According to HSE06 + spin-orbit coupling, p-type carriers in MgRb<sub>2</sub>H<sub>4</sub> (Pnma) has a S (300 K, doping 1e+18 cm⁻³) of 656 μV K⁻¹, a S (300 K, doping 1e+19 cm⁻³) of 458 μV K⁻¹, a S (300 K, doping 1e+20 cm⁻³) of 262 μV K⁻¹ and a S (300 K, doping 1e+21 cm⁻³) of 88 μV K⁻¹.

According to r2SCAN, AuCuY<sub>2</sub>O<sub>4</sub> (P-6m2) has a vib. free energy (50 K) of 54 meV per atom, a vib. free energy (100 K) of 50 meV per atom, a vib. free energy (200 K) of 36 meV per atom, a vib. free energy (298 K) of 13 meV per atom, a vib. free energy (600 K) of -96 meV per atom and a vib. free energy (1000 K) of -296 meV per atom.

At the r2SCAN level, SrN<sub>6</sub> (Fddd) shows an energy above the hull (EAH) of 60 meV per atom, an E<sub>coh</sub> of 4.59 eV per atom and a crystallographic density D<sub>x</sub> of 2.73 g/cm3. Experiment gives SrN6 (Fddd) a density of 2.73 g/cm³.

According to HSE06, Zn<sub>2</sub>LaPN<sub>4</sub> (I-42m) has an optical dielectric constant of 5.81, an index of refraction (n) of 2.41, a birefringence Δn of 0.098, a reflectance R (hν < E<sub>g</sub>) of 0.171 and an α<sub>el</sub> of 14.0 Å³ per formula unit.

According to HSE06 + spin-orbit coupling, holes in Cu2SiO3 (Cmc21) has a maximum S²σ/τ at room temperature for abs(S) ≥ 100 μV/K of 11 ×10¹⁰ W/(m K² s).

At the r2SCAN+rVV10 level, CaSO<sub>4</sub>·2H<sub>2</sub>O (C2/c) shows a r.m.s. amplitude of vibration of sulfur parallel to the a axis at 298 K of 0.080 Å, an rms displacement of S along the b axis at 298 K of 0.097 Å, a root mean square atomic displacement (S, ∥ c, 298 K) of 0.091 Å, a r.m.s. amplitude of vibration of oxygen parallel to the a axis at 298 K of 0.137 Å, an rms displacement of O along the b axis at 298 K of 0.128 Å and a root mean square atomic displacement (O, ∥ c, 298 K) of 0.126 Å.

According to HSE06 + spin-orbit coupling, p-type carriers in BiTlTe<sub>2</sub> (R-3m) has a maximum power factor per unit relaxation time (PF/τ) at room temperature of 13 ×10¹⁰ W/(m K² s), a maximum power factor per unit relaxation time (PF/τ) at 600 K of 45 ×10¹⁰ W/(m K² s) and a maximum power factor per unit relaxation time (PF/τ) at 900 K of 87 ×10¹⁰ W/(m K² s).

According to r2SCAN+rVV10, VO2F (Pnma) (at 600 K) has a lattice thermal conductivity κ<sub>L</sub> of 2.5 W/m·K, an isotopically pure lattice thermal conductivity of 2.5 W/m·K, a lattice thermal conductivity including grain-boundary scattering (100 nm grains) of 2.4 W/m·K, a lattice thermal diffusivity of 0.79 mm²/s, a volumetric heat capacity at constant volume of 3.18 MJ/(m³ K) and a heat-capacity-weighted anharmonic linewidth (% of frequency) of 5.8.

According to r2SCAN+rVV10 and r2SCAN, defect chalcopyrite HgGa2Te4 (I-4) (remark: signs depend on the cell's orientation) has a piezoelectric stress constant (e<sub>14</sub>) of 0.16 C/m2, a piezoelectric stress constant (e<sub>15</sub>) of -0.03 C/m2, a piezoelectric stress constant (e<sub>31</sub>) of 0.02 C/m2 and a piezoelectric stress constant (e<sub>36</sub>) of 0.15 C/m2.

According to r2SCAN, Zr3Rh4 (R-3) has a 1D u<sub>rms</sub>(Zr) at 298 K of 0.092 Å and a 1D u<sub>rms</sub>(Rh) at 298 K of 0.098 Å.

At the r2SCAN + spin-orbit coupling level, conduction electrons in Zn<sub>2</sub>SiO<sub>4</sub> phase II shows a maximum power factor per unit relaxation time (PF/τ) at room temperature of 2.5 ×10¹⁰ W/(m K² s), a maximum power factor per unit relaxation time (PF/τ) at 600 K of 6.9 ×10¹⁰ W/(m K² s) and a maximum power factor per unit relaxation time (PF/τ) at 900 K of 12 ×10¹⁰ W/(m K² s).

According to r2SCAN, MgSe<sub>2</sub>O<sub>7</sub> (P-1) has a c<sub>v</sub> at 298 K of 0.605 J g⁻¹ K⁻¹.